First-principles data

compound & symmetry & functional & log10 of the dissolved donor atoms per cm³ \\
\hline
Zn4B6O13 & I-43m & py-sc-fermi, on r2SCAN's energies with HSE06's band edges & 15.5 \\